First-principles data

| Compound | Symmetry | System | Method | Least direct gap by G0W0 from r2SCAN [eV] | Excess of the least direct gap over the band gap by G0W0 from r2SCAN [eV] |
|---|---|---|---|---|---|
| LiBaP3O9·3H2O | #2 | start: r²SCAN | G₀W₀@r²SCAN | 9.27 | 0.02 |